Computed values

crystal; symmetry; system; method; ionization energy [eV]
Zn2SiO4; Pbam; (010) surface, 14.0 Å film; PBE+D3(BJ); 5.5